1. amorphous InGaZnO4 (cooled at 270 K/ps), O atom (bonded to 1 In, 1 Ga and 1 Zn; 3.53 Å from the defect) at an O vacancy holding two H (charge +2; as one H on metal and a hydroxyl; the missing O was bonded to 3 Zn; nearest metals Zn at 1.8 Å, Zn at 2.2 Å, Zn at 2.5 Å, Zn at 3.2 Å and In at 3.7 Å): LAK on r²SCAN geometries (remark: such values missed their lab check; a learned potential made the glass) electric quadrupole coupling constant C_Q of the O-17 nucleus 3.76 MHz
2. amorphous SiO2 of low density, one CH4 molecule, at one cell's bottleneck, in a ring of 9 Si and 9 O atoms, centred 2.62 Å from the nearest atom of the undisturbed glass, closest contact H to O 2.24 Å, at the transition state: r²SCAN+rVV10 (remark: the glass is a bond-switching model) 7th highest harmonic frequency of the guest (host atoms fixed) 1330 1/cm, 8th highest harmonic frequency of the guest (host atoms fixed) 1310 1/cm, 9th highest harmonic frequency of the guest (host atoms fixed) 1310 1/cm, 10th highest harmonic frequency of the guest (host atoms fixed) 340 1/cm, 11th highest harmonic frequency of the guest (host atoms fixed) 240 1/cm, 12th highest harmonic frequency of the guest (host atoms fixed) 170 1/cm